Calculated properties

Within DFT-PBEsol, neutral P_As in Ga2AlP2As (space group Cm) (supercell size: 36 atoms, reference: pure elements) is found to have an energy of formation of -0.20 eV.
Within PET-MAD-S 1.6 (machine-learned potential), the (11-20) surface of Al2AsBi (space group R3m) (6.4 Å film) is found to have a surface energy γ of 0.55 J m⁻².
Within rev-vdW-DF2, SnMoSe4 (space group P-6m2) is found to have a cell parameter a of 3.533 angstrom and a unit cell dimension c of 12.72 angstrom.
A neutral O interstitial in ZrTa4C5 (space group C2/m) (30-atom cell) was studied in DFT-PBE, where its DOS near E_F (about ±0.4 eV) equals 0.275 states/eV per atom.